Compound	Symmetry	Case	Functional	Remark	Result	experiment
ZrNi4In	F-43m, No. 216	Pd_Ni, 1 in 16	r2SCAN+rVV10	-	substitution energy -0.10 eV	-
YNbO4	P2/c	(010) surface, 10.8 Å film	r2SCAN+D3(BJ)	-	surface energy 1.66 J/m2	-
Hf4ZrS10	P-3m1	-	r2SCAN+rVV10	-	calculated widest gap near the Fermi level 1.191 eV; calculated gap between filled and empty levels 1.191 eV	-
α-Li2O	-	Mn_Li, 1 in 32	LDA+U	-	calculated widest gap near the Fermi level 3.432 eV; calculated gap between filled and empty levels 0.000 eV	undoped Li2O (Fm-3m): band gap 8.0 eV (single crystal)
(010)-oriented Au2Ag6Sb surface	Immm, No. 71	8.7 Å film	HSE06	doubtful: it includes the strain energy of another functional's geometry	surface energy 0.80 J/m2	-
Hf3TaNi2	Fmm2, No. 42	neutral Hf_Ni, 36-atom cell	GGA-PBEsol	-	density of states within about 0.4 eV of the Fermi level 1.004 states/eV per atom	-
Ca3Ag6SnSi5	Fmm2	-	HSE06	-	calculated band gap 0.00 eV	-
YAu2Al3	P6/mmm, No. 191	neutral V_Al, 54-atom cell	HSE06	-	density of states within about 0.4 eV of the Fermi level 0.242 states/eV per atom	-
Co2NiGa3	P4/mmm, No. 123	-	GGA-PBEsol	-	bulk modulus 192 GPa	-
(0001)-oriented Au2Ni3Sn2 surface	R-3m, No. 166	13.5 Å film	HSE06	-	density of states within about 0.2 eV of the Fermi level 0.328 states/eV per atom	-
(10-11)-oriented LiSnAs surface	R-3m, No. 166	3.6 Å film	PET-OMat-S (machine-learned potential)	-	surface energy 0.36 J/m2	-
HfTaGe	I4/mmm, No. 139	-	GGA-PBEsol	-	volume 17.9 Å³/atom	-
C40 MoSi2	-	Se_Mo, 1 in 9	r²SCAN	doubtful: the result may have an error that comes from the set-up or the analysis	mean distance from the doped site to its 10 nearest neighbours 2.682 Å	-
SrMg2Y	P4/mmm	(110) surface, 13.9 Å film	optB88-vdW	-	calculated band gap 0.00 eV	-
Nb3Co4Ag	C2/m	-	GGA-PBEsol	-	volume 13.7 Å³/atom	-
B2 PdAl	Pm-3m	-	PET-OMAD-S (machine-learned potential)	-	bulk modulus 154 GPa	-
B3P2As	P3m1, No. 156	neutral V_As, 24-atom cell	DSH	doubtful	calculated gap between filled and empty levels 0.000 eV; net spin moment of the cell 0.250 μB; largest spin moment on one atom 0.088 μB	-
(010)-oriented Zn5S2SeTe2 surface	Cm, No. 8	6.0 Å film	GGA-PBEsol	-	surface energy 0.40 J/m2	-
Co2AlSi2	P-3m1, No. 164	-	r²SCAN	-	density of states within about 0.4 eV of the Fermi level 0.322 states/eV per atom	-
(100)-oriented Mg2ZnN2 surface	C2/m, No. 12	18.5 Å film	HISS	-	calculated smallest direct gap 2.331 eV	-
(100)-oriented NiAlNO surface	P4/nmm, No. 129	7.1 Å film	PBEsol+DMFT	-	largest lasting moment of a d shell in the paramagnet 0.261 μB; largest instantaneous moment of a d shell 1.234 μB; mass enhancement of the quasiparticles 1.427	-
CaPt7Bi2P2	I4/mmm	Cu substituting for Pt (12-fold site), 1 in 14	HSE06	-	density of states within about 0.4 eV of the Fermi level 0.294 states/eV per atom	-
CsRbHgTe	F-43m, No. 216	neutral V_Hg, 32-atom cell, from the pure elements	r2SCAN+D4	doubtful: it includes the strain energy of another functional's geometry	defect formation energy 0.00 eV	-
Pb3O4	P42/mbc	Ge substituting for Pb (3-fold site), 1 in 12	r²SCAN	-	calculated widest gap near the Fermi level 0.940 eV; calculated gap between filled and empty levels 0.940 eV	undoped Pb3O4 (P42/mbc): band gap 2.1 eV (diffuse reflectance spectroscopy)
(11-20)-oriented Ti surface	R-3m, No. 166	7.2 Å film	EAM (force field)	-	surface energy 1.51 J/m2	Ti (P63/mmc): mean surface energy 1.7 J/m²
(11-20)-oriented Ga3AlN2P2 surface	R3m, No. 160	3.5 Å film	r²SCAN	-	ionization energy 5.99 eV	-
åkermanite-type Sr2CuSi2O7	-	K_Sr, 1 in 8	N12	-	net spin moment of the cell 4.954 μB; largest spin moment on one atom 0.666 μB	-
(010)-oriented CsSnSb surface	C2/m, No. 12	8.9 Å film	GGA-PBEsol	-	ionization energy 3.56 eV	-
(110)-oriented MoPt2Cu surface	P4/mmm, No. 123	3.9 Å film	SOGGA	doubtful	density of states within about 0.2 eV of the Fermi level 1.062 states/eV per atom	-
(11-20)-oriented Ag3Cu4 surface	R-3m, No. 166	6.8 Å film	mBEEF	doubtful: the k-mesh, or the interpolation on it, may be too coarse	work function 4.25 eV	-
Zr2Ni4ZnAl	P-3m1, No. 164	-	LDA	-	calculated band gap 0.00 eV	-
Ba3CaMg2	P4/mmm	neutral Ca vacancy, 24-atom cell, from the pure elements	r2SCAN+SOC	doubtful: it includes the strain energy of another functional's geometry	defect formation energy 0.83 eV	-